At the RPBE ΔSCF on r²SCAN+rVV10 geometries level, a Br atom (bonded to Ti of the surface) of reacted HBr (split into Br (on Ti) and H (on Si and Ti)) on bare C54-phase TiSi₂(001) (coverage = 0.64/nm2) (remark: its lab check passed, but had no case like this; the thin slab distorts; the surface is metastable, as it has a lower form; other products may be lower) shows a core-level Br 3d5/2 binding energy (from the Fermi level, calibrated to one measured line) of 68.56 eV. At the r²SCAN level, nitrogen interstitial at the coincident-site interface joining B20 CoSi(001) to the Ti-terminated TiN(111) face (A = 1.15 nm² per solute, coincidence lattice of 6:15 surface meshes, azimuthal rotation 0°, TiN strained by 1.5% and -2.4%) (remark: not checked against measurements; an idealized interface, with no sites tried inside the TiN; the host has moments that may be an artifact; the interface was relaxed in a higher electronic state) shows a segregation energy from an interstitial site in bulk CoSi (negative if bound) (most stable site) of -3.70 eV. According to RPBE//rev-vdW-DF2, the reaction Ru(C2H5)Cp(CO)2* → Ru(C2H5)Cp(CO)* + CO* on Ru(0001) precovered with 5.0 C2H5 per nm² (slab cell with a surface area of 1.59 nm²) (remark: the layer rearranges into a higher form than its reference, and a lower one may exist; the search may have missed a lower arrangement of the layer) has an energy of the transition state relative to the gas-phase reactant of 3.23 eV. At the r²SCAN level, an O atom (bonded to 2 Ga; 2.65 Å from the defect) at interstitial H (charge -1; as H on metal; nearest metals Ga at 1.5 Å, Ga at 1.9 Å, Ga at 3.1 Å, Ga at 3.6 Å and In at 3.8 Å) in amorphous In-Ga-Zn-O (In:Ga:Zn = 2:3:1) (remark: such values missed their lab check; a learned potential made the glass; usually not the lowest form at this charge; includes a lasting rearrangement of the glass) shows a quadrupole coupling C_Q of ¹⁷O of -5.21 MHz and a field-gradient asymmetry η of 0.61.